Compound	Symmetry	Case	Method	Formation energy [eV]
Fe4Co3Ni3	Pm	neutral Fe vacancy (next to 2 Co, 6 Fe and 4 Ni), 40-atom cell, from the pure elements	r2SCAN	1.56
ZrReSe4	P-1	neutral Se interstitial, 36-atom cell, from the pure elements	rVV10	1.63